Au2SnS2Se (space group Cmc21, no. 36)
functional: DFT (r2SCAN)
hole eff. mass (directional harmonic avg.): 1.079 mₑ

Fr2AgAsCl6 (space group Fm-3m)
functional: DFT (PBEsol)
single-crystal elastic constant C44: 12.93 GPa
Poisson's ratio (Voigt–Reuss–Hill average): 0.327
speed of sound (longitudinal, polycrystalline): 3.148 km/s
transverse wave speed cT in a polycrystalline solid: 1.596 km/s
Debye temperature (elastic): 176.0 K

LuSbO4 (space group P2/c)
functional: ωB97X
calculated energy gap: 9.24 eV

Ba4PtP (space group P2/m, no. 10), +1% biaxial strain in the (010) plane
functional: DFT (r2SCAN)
lowest ω_opt(Γ) (< 0 if imaginary): 45.68 cm-1

GdY3Ir6Ga2 (space group R3m, no. 160)
functional: DFT (r2SCAN)
density of states within about 0.4 eV of the Fermi energy: 0.579 states/eV per atom
spin polarisation of the electronic states near the Fermi level: 2.04 %
maximum zone-centre vibrational frequency of the computational cell: 268.9 cm-1
largest local spin magnetic moment μ_spin: 7.097 Bohr magnetons
mixing energy relative to Y2Ir3Ga and Gd2Ir3Ga in the R-3m structure: 1.209 meV per atom

VCrB2 (space group Amm2, no. 38), at 5 GPa
functional: DFT (r2SCAN)
a-axis lattice constant: 2.911 Å
lattice constant b: 2.954 Å
cell length c: 7.851 Å
ρ: 6.128 g cm⁻³
average nearest-neighbor distance: 1.970 Å
shortest V–neighbor distance in the first coordination shell: 2.178 Å

B2 TiCo (space group Pm-3m, no. 221)
functional: MVS
magnetization M: 0.46 μB/atom

Hg2Ag3 (space group C2/m, no. 12)
functional: hybrid DFT (HSE06)
formation energy per atom: 0.00 eV per atom

Ir8PdPt (space group P4/m)
functional: DFT (PBEsol)
lowest ω_opt(Γ) (< 0 if imaginary): 117.9 cm-1

TaVNi6 (space group Cmmm, no. 65), +2% uniaxial strain along [100]
functional: PET-OMAD-S (machine-learned potential)
lowest ω_opt(Γ) (< 0 if imaginary): 114.7 cm-1

K2Ag2Cd2Se3S (space group P1)
functional: DFT (r2SCAN)
ρ: 4.588 g cm⁻³
average nearest-neighbor distance: 2.632 Å
a-axis lattice constant: 5.701 Å
lattice constant b: 7.049 Å
cell length c: 7.339 Å
mean nearest-neighbour (NN) distance of selenium for a coordination number of 3: 2.633 Å

ZnScTlSSe3 (space group P1)
functional: DFT (LDA)
volume per atom: 25.2 Å^3/atom

EuPdGe3 (space group I4mm)
functional: SevenNet-l3i5 (machine-learned potential)
remark: without LO-TO splitting
highest-frequency Γ mode without LO–TO splitting: 210 cm-1

Mg4Pd2SnGe (space group P-6m2, no. 187)
functional: hybrid DFT (HSE06)
density of states within about 0.2 eV of the Fermi energy: 0.204 states/eV per atom

MgSc2In (space group P4/mmm)
functional: DFT (PBEsol)
Debye temperature (elastic): 351.7 K

AuCu (space group R-3m, no. 166)
functional: DFT (PBEsol)
density of states within about 0.2 eV of the Fermi energy: 0.308 states/eV per atom
Fermi-surface average of vF: 11.09 10⁵ m/s
total-energy difference E − E_I41/amd: 57.97 meV per atom

Mg2AgAlSe4 (space group I-42m)
functional: HISS
Debye temperature (elastic): 245.3 K

Mg4SbAs7 (space group P1, no. 1)
functional: DFT (PBEsol)
K0: 43 GPa

CaYPS (space group R3m)
functional: DFT (PBEsol)
lowest ω_opt(Γ) (< 0 if imaginary): 147.2 cm-1

V2Mn3Al (space group Cmmm, no. 65), -0.8% uniaxial strain along [100]
functional: PET-OMat-S (machine-learned potential)
volume per atom: 12.2 Å^3/atom

In4Al3P6As (space group Cm, no. 8), on the lattice of In4Al3P6Sb
functional: HISS+SOC
calculated minimum vertical band gap: 2.377 eV

InGa6P7 (space group R3m), at 4 GPa
functional: PET-OMAD-S (machine-learned potential)
volume per atom: 19.9 Å^3/atom

CuPtSb (space group F-43m)
functional: DFT (PBEsol)
density of states within about 0.2 eV of the Fermi energy: 0.460 states/eV per atom
Fermi-surface average of vF: 8.781 10⁵ m/s
unscreened plasma energy averaged over polarisation directions: 7.085 eV
bulk resistivity × MFP, directional mean: 8.618 10⁻¹⁶ Ω m²

Mg2Cd3ZnSe6 (space group C222, no. 21)
functional: DFT (LDA)
volume per atom: 26.0 Å^3/atom